NbMoN (space group P4/nmm) by r2SCAN → formation energy -0.90 eV per atom
CdZnCl4 (space group P2/m) by r2SCAN+rVV10 → formation energy -1.41 eV per atom
NiCrF₆ (space group P3̄1c) by r2SCAN+U → formation energy -2.51 eV per atom
Ta₉C₈S₂ (space group R3̄m) by r2SCAN+rVV10 → formation energy -0.80 eV per atom
Hf2Ni7Si5 (space group I4/mmm) by r2SCAN → formation energy -0.66 eV per atom
Ta₃Re (space group Pm3̄n) by r2SCAN → formation energy -0.23 eV per atom
LuAlO₃ (space group Cmcm) by r2SCAN → formation energy -3.51 eV per atom
ThGaSi (space group I41md), no spin by r2SCAN → formation energy -0.65 eV per atom
RbTl₂SbF₆ (space group P1) by r2SCAN+rVV10 → formation energy -2.38 eV per atom
wurtzite LiBr (space group P6₃mc) by r2SCAN+rVV10 → formation energy -1.72 eV per atom; vs experiment: LiBr (NaCl type, Fm-3m): formation enthalpy = -83.9 kcal/mol (298 K)
Cd₃Ni₂F₁₂ (space group R3) by r2SCAN+U → formation energy -2.17 eV per atom
LuPS (space group P4/nmm) by r2SCAN → formation energy -1.67 eV per atom
KRuO₃ (space group R3̄) by r2SCAN → formation energy -1.34 eV per atom
Li₂CaMgF₆ (space group R3̄) by r2SCAN → formation energy -3.65 eV per atom
Lu₂NiIn (space group Fm3̄m) by r2SCAN → formation energy -0.36 eV per atom
Si₇O₂N₇H₃ (space group P1) by r2SCAN → formation energy -1.29 eV per atom